Relaxed structures from a DFT study of CH3CH2CH2CH adsorbed on Al/Cu-terminated θ-CuAl2(101)

They can include metastable forms and reference structures, such as a clean host or a free molecule. Learned potentials proposed many of the starting structures, and made any amorphous part.

A slab (Al48C4Cu24H8), relaxed in rev-vdW-DF2 with the first 30 atoms held:
84
Lattice="12.0884 0 0 -3.0221 11.6434 0 0 0 25" pbc="T T F"
Al 3.979 2.763 6
Al 10.023 2.763 6
Al 0.957 6.644 6
Al 7.001 6.644 6
Al -2.065 10.525 6
Al 3.979 10.525 6
Cu 0 1.254 6.348
Cu 6.044 1.254 6.348
Cu 3.022 5.135 6.348
Cu 9.066 5.135 6.348
Cu 0 9.016 6.348
Cu 6.044 9.016 6.348
Al 0.957 3.626 6.696
Al 7.001 3.626 6.696
Al 3.979 7.507 6.696
Al 10.023 7.507 6.696
Al 0.957 11.388 6.696
Al 7.001 11.388 6.696
Al 2.065 1.235 7.896
Al 8.11 1.235 7.896
Al -0.957 5.116 7.896
Al 5.088 5.116 7.896
Al 2.065 8.997 7.896
Al 8.11 8.997 7.896
Cu 3.022 3.607 8.244
Cu 9.066 3.607 8.244
Cu 0 7.488 8.244
Cu 6.044 7.488 8.244
Cu 3.022 11.369 8.244
Cu 9.066 11.369 8.244
Al 5.071 2.09 8.582
Al 11.113 2.078 8.585
Al 2.062 5.968 8.593
Al 8.085 5.961 8.584
Al -0.964 9.85 8.625
Al 5.074 9.842 8.598
Al 0.958 3.565 9.747
Al 7.02 3.556 9.753
Al 10.028 7.437 9.76
Al 3.997 7.453 9.788
Al 7.016 11.33 9.757
Al 0.994 11.356 9.77
Cu 2.999 2.045 10.139
Cu 9.053 2.035 10.143
Cu -0.012 5.926 10.147
Cu 6.034 5.912 10.14
Cu 3.008 9.798 10.129
Cu 9.02 9.793 10.161
Al 7.032 0.446 10.503
Al 0.957 0.496 10.491
Al 4.002 4.351 10.477
Al 10.031 4.368 10.497
Al 0.975 8.252 10.488
Al 6.897 8.273 10.572
Al 5.037 1.971 11.638
Al 11.093 2.002 11.642
Al 2.039 5.854 11.608
Al 8.059 5.868 11.628
Al -1.035 9.764 11.69
Al 4.933 9.775 11.89
Cu 3.005 0.441 12.021
Cu 9.107 0.426 12.031
Cu 0.018 4.313 12.03
Cu 6.081 4.264 12.019
Cu 9.065 8.176 12.031
Cu 3.07 8.156 12.072
Al 1.658 2.53 12.335
Al 7.701 2.474 12.338
Al 4.668 6.284 12.342
Al -1.393 6.371 12.344
Al 1.596 10.296 12.329
Al 7.659 10.242 12.366
H 3.609 10.812 13.237
C 3.247 9.76 13.387
H 0.7 8.506 14.252
H 2.853 7.326 14.79
C 3.38 9.423 14.876
H 4.445 9.237 15.11
C 1.053 8.415 15.294
C 2.565 8.222 15.369
H 3.091 10.31 15.472
H 0.519 7.558 15.731
H 0.736 9.323 15.831
H 2.854 8.018 16.413

A slab (Al48C4Cu24H8), relaxed in rev-vdW-DF2 with the first 30 atoms held:
84
Lattice="12.0884 0 0 -3.0221 11.6434 0 0 0 25" pbc="T T F"
Al 3.979 2.763 6
Al 10.023 2.763 6
Al 0.957 6.644 6
Al 7.001 6.644 6
Al -2.065 10.525 6
Al 3.979 10.525 6
Cu 0 1.254 6.348
Cu 6.044 1.254 6.348
Cu 3.022 5.135 6.348
Cu 9.066 5.135 6.348
Cu 0 9.016 6.348
Cu 6.044 9.016 6.348
Al 0.957 3.626 6.696
Al 7.001 3.626 6.696
Al 3.979 7.507 6.696
Al 10.023 7.507 6.696
Al 0.957 11.388 6.696
Al 7.001 11.388 6.696
Al 2.065 1.235 7.896
Al 8.11 1.235 7.896
Al -0.957 5.116 7.896
Al 5.088 5.116 7.896
Al 2.065 8.997 7.896
Al 8.11 8.997 7.896
Cu 3.022 3.607 8.244
Cu 9.066 3.607 8.244
Cu 0 7.488 8.244
Cu 6.044 7.488 8.244
Cu 3.022 11.369 8.244
Cu 9.066 11.369 8.244
Al 5.083 2.086 8.593
Al 11.105 2.08 8.585
Al 2.057 5.968 8.625
Al 8.098 5.961 8.599
Al -0.976 9.839 8.584
Al 5.072 9.851 8.583
Al 0.956 11.327 9.745
Al 0.961 3.556 9.761
Al 7.02 3.571 9.788
Al 4.016 7.473 9.771
Al 10.04 7.451 9.757
Al 7.019 11.321 9.753
Cu 3.009 2.043 10.146
Cu 9.053 2.033 10.144
Cu 6.032 5.913 10.124
Cu 2.999 9.808 10.139
Cu 9.052 9.797 10.142
Cu -0.047 5.911 10.163
Al 0.963 0.487 10.498
Al 7.019 0.475 10.478
Al 3.993 4.369 10.481
Al 7.034 8.207 10.503
Al 0.958 8.256 10.491
Al 9.912 4.394 10.577
Al 5.055 1.97 11.616
Al 11.081 1.987 11.627
Al 5.039 9.736 11.631
Al -0.996 9.764 11.64
Al 1.982 5.879 11.703
Al 7.954 5.894 11.9
Cu 3.037 0.43 12.028
Cu 9.101 0.385 12.02
Cu -0.005 4.293 12.032
Cu 3.006 8.202 12.02
Cu 9.107 8.19 12.031
Cu 6.076 4.27 12.071
Al 1.633 2.495 12.343
Al 4.608 6.4 12.313
Al 7.704 10.242 12.337
Al 1.657 10.291 12.333
Al 7.68 2.399 12.352
Al -1.408 6.363 12.366
H 6.615 6.953 13.229
C 6.292 5.886 13.358
H 5.775 8.347 14.749
C 6.359 5.519 14.838
H 6.054 4.468 14.971
H 7.41 5.576 15.184
H 4.437 6.322 15.427
C 5.494 6.411 15.742
C 5.909 7.881 15.739
H 6.97 7.992 16.018
H 5.309 8.465 16.451
H 5.543 6.018 16.771

A slab (Al48C4Cu24H8), relaxed in rev-vdW-DF2 with the first 30 atoms held:
84
Lattice="12.0884 0 0 -3.0221 11.6434 0 0 0 25" pbc="T T F"
Al 3.979 2.763 6
Al 10.023 2.763 6
Al 0.957 6.644 6
Al 7.001 6.644 6
Al -2.065 10.525 6
Al 3.979 10.525 6
Cu 0 1.254 6.348
Cu 6.044 1.254 6.348
Cu 3.022 5.135 6.348
Cu 9.066 5.135 6.348
Cu 0 9.016 6.348
Cu 6.044 9.016 6.348
Al 0.957 3.626 6.696
Al 7.001 3.626 6.696
Al 3.979 7.507 6.696
Al 10.023 7.507 6.696
Al 0.957 11.388 6.696
Al 7.001 11.388 6.696
Al 2.065 1.235 7.896
Al 8.11 1.235 7.896
Al -0.957 5.116 7.896
Al 5.088 5.116 7.896
Al 2.065 8.997 7.896
Al 8.11 8.997 7.896
Cu 3.022 3.607 8.244
Cu 9.066 3.607 8.244
Cu 0 7.488 8.244
Cu 6.044 7.488 8.244
Cu 3.022 11.369 8.244
Cu 9.066 11.369 8.244
Al 5.079 2.087 8.625
Al 11.119 2.08 8.597
Al 2.044 5.957 8.586
Al 8.094 5.972 8.583
Al -0.982 9.843 8.586
Al 5.082 9.848 8.59
Al 3.977 7.447 9.745
Al 0.971 3.567 9.758
Al 7.035 3.595 9.765
Al 10.041 7.439 9.754
Al 0.96 11.319 9.762
Al 7.018 11.332 9.784
Cu 9.055 2.036 10.127
Cu -0.017 5.914 10.144
Cu 6.019 5.928 10.137
Cu 3.007 9.807 10.145
Cu 9.054 9.796 10.143
Cu 2.977 2.031 10.162
Al 7.014 0.491 10.486
Al 10.052 4.321 10.511
Al 3.975 4.378 10.491
Al 0.961 8.25 10.499
Al 7.026 8.234 10.476
Al 0.847 0.514 10.575
Al 2.022 5.883 11.643
Al 8.057 5.853 11.638
Al 5.058 9.73 11.601
Al -1.007 9.752 11.628
Al 5.011 2.002 11.697
Al 10.968 2.006 11.914
Cu 3.019 0.415 12.032
Cu 0.035 4.304 12.034
Cu 6.02 4.328 12.017
Cu 9.102 8.147 12.02
Cu 3.035 8.195 12.029
Cu 9.103 0.388 12.059
Al 7.647 2.554 12.31
Al -1.367 6.357 12.339
Al 4.676 6.415 12.334
Al 1.635 10.261 12.346
Al 1.612 2.48 12.367
Al 7.684 10.166 12.351
H 9.682 3.015 13.321
C 9.266 1.978 13.393
H 4.971 11.437 14.525
C 9.232 1.53 14.856
H 7.096 1.245 14.98
H 10.148 0.959 15.102
C 8.015 0.668 15.202
H 9.238 2.418 15.516
C 7.998 0.201 16.653
H 4.088 11.232 16.866
H 5.865 11.237 16.882
H 7.99 1.056 17.346

A slab (Al48C4Cu24H8), relaxed in rev-vdW-DF2 with the first 30 atoms held:
84
Lattice="12.0884 0 0 -3.0221 11.6434 0 0 0 25" pbc="T T F"
Al 3.979 2.763 6
Al 10.023 2.763 6
Al 0.957 6.644 6
Al 7.001 6.644 6
Al -2.065 10.525 6
Al 3.979 10.525 6
Cu 0 1.254 6.348
Cu 6.044 1.254 6.348
Cu 3.022 5.135 6.348
Cu 9.066 5.135 6.348
Cu 0 9.016 6.348
Cu 6.044 9.016 6.348
Al 0.957 3.626 6.696
Al 7.001 3.626 6.696
Al 3.979 7.507 6.696
Al 10.023 7.507 6.696
Al 0.957 11.388 6.696
Al 7.001 11.388 6.696
Al 2.065 1.235 7.896
Al 8.11 1.235 7.896
Al -0.957 5.116 7.896
Al 5.088 5.116 7.896
Al 2.065 8.997 7.896
Al 8.11 8.997 7.896
Cu 3.022 3.607 8.244
Cu 9.066 3.607 8.244
Cu 0 7.488 8.244
Cu 6.044 7.488 8.244
Cu 3.022 11.369 8.244
Cu 9.066 11.369 8.244
Al 5.068 2.077 8.584
Al 11.115 2.089 8.583
Al 2.038 5.962 8.585
Al 8.104 5.967 8.592
Al -0.97 9.842 8.599
Al 5.078 9.849 8.624
Al 7 3.564 9.745
Al 0.973 3.558 9.752
Al 3.982 7.437 9.76
Al 10.041 7.453 9.784
Al 0.973 11.331 9.752
Al 7.038 11.355 9.769
Cu 3.006 2.034 10.141
Cu 9.043 2.045 10.139
Cu -0.014 5.915 10.143
Cu 6.029 5.924 10.145
Cu 9.054 9.796 10.128
Cu 2.974 9.791 10.161
Al 0.988 0.44 10.511
Al 7.002 0.492 10.492
Al 3.984 4.367 10.498
Al 10.043 4.354 10.478
Al 7.011 8.251 10.48
Al 0.835 8.28 10.583
Al 5.046 1.999 11.641
Al 11.083 1.972 11.636
Al 8.075 5.848 11.613
Al 2.013 5.869 11.627
Al 5.005 9.759 11.701
Al -1.123 9.776 11.929
Cu 3.06 0.426 12.029
Cu 9.051 0.439 12.021
Cu 0.034 4.267 12.019
Cu 6.057 4.31 12.028
Cu 3.014 8.174 12.031
Cu 9.093 8.149 12.062
Al 1.661 2.484 12.333
Al 7.699 2.528 12.333
Al -1.386 6.284 12.348
Al 4.654 6.377 12.342
Al 7.636 10.286 12.313
Al 1.62 10.25 12.359
H -2.48 10.816 13.33
C 9.285 9.744 13.39
C 9.317 9.271 14.846
H -0.855 11.391 14.818
H 8.973 8.225 14.894
H -0.648 8.853 14.872
H 8.594 9.856 15.448
C -1.389 9.378 15.506
C -0.941 10.816 15.755
H 0.046 10.849 16.239
H -1.656 11.343 16.407
H -1.412 8.832 16.464

A slab (Al48C4Cu24H8), relaxed in rev-vdW-DF2 with the first 30 atoms held:
84
Lattice="12.0884 0 0 -3.0221 11.6434 0 0 0 25" pbc="T T F"
Al 3.979 2.763 6
Al 10.023 2.763 6
Al 0.957 6.644 6
Al 7.001 6.644 6
Al -2.065 10.525 6
Al 3.979 10.525 6
Cu 0 1.254 6.348
Cu 6.044 1.254 6.348
Cu 3.022 5.135 6.348
Cu 9.066 5.135 6.348
Cu 0 9.016 6.348
Cu 6.044 9.016 6.348
Al 0.957 3.626 6.696
Al 7.001 3.626 6.696
Al 3.979 7.507 6.696
Al 10.023 7.507 6.696
Al 0.957 11.388 6.696
Al 7.001 11.388 6.696
Al 2.065 1.235 7.896
Al 8.11 1.235 7.896
Al -0.957 5.116 7.896
Al 5.088 5.116 7.896
Al 2.065 8.997 7.896
Al 8.11 8.997 7.896
Cu 3.022 3.607 8.244
Cu 9.066 3.607 8.244
Cu 0 7.488 8.244
Cu 6.044 7.488 8.244
Cu 3.022 11.369 8.244
Cu 9.066 11.369 8.244
Al 5.079 2.087 8.624
Al 11.119 2.079 8.599
Al 2.045 5.959 8.583
Al 8.094 5.97 8.584
Al -0.984 9.843 8.586
Al 5.081 9.847 8.591
Al 3.978 7.444 9.745
Al 0.973 3.57 9.753
Al 7.037 3.592 9.77
Al 10.041 7.439 9.754
Al 0.96 11.318 9.761
Al 7.019 11.331 9.782
Cu 9.052 2.034 10.126
Cu -0.016 5.915 10.142
Cu 6.02 5.925 10.139
Cu 3.007 9.805 10.146
Cu 9.052 9.795 10.145
Cu 2.977 2.03 10.161
Al 7.014 0.489 10.482
Al 10.053 4.324 10.508
Al 3.98 4.373 10.492
Al 0.962 8.249 10.498
Al 7.021 8.232 10.477
Al 0.844 0.515 10.578
Al 2.024 5.88 11.641
Al 8.059 5.852 11.638
Al -1.009 9.75 11.628
Al 5.054 9.729 11.611
Al 5.009 1.997 11.702
Al 10.972 2.013 11.902
Cu 3.016 0.413 12.031
Cu 0.037 4.306 12.03
Cu 6.028 4.32 12.022
Cu 9.102 8.145 12.02
Cu 3.035 8.191 12.027
Cu 9.104 0.385 12.058
Al 7.641 2.53 12.321
Al -1.365 6.357 12.339
Al 4.677 6.409 12.333
Al 7.675 10.154 12.349
Al 1.632 10.258 12.342
Al 1.619 2.488 12.359
H 9.661 3.029 13.33
C 9.286 1.973 13.386
H 11.372 0.743 14.713
C 9.352 1.494 14.836
H 8.869 0.505 14.925
H 11.254 2.397 15.325
C 10.781 1.401 15.38
H 8.768 2.175 15.485
C 10.841 0.867 16.808
H 7.38 11.502 16.87
H 11.877 0.805 17.17
H 10.282 1.517 17.499
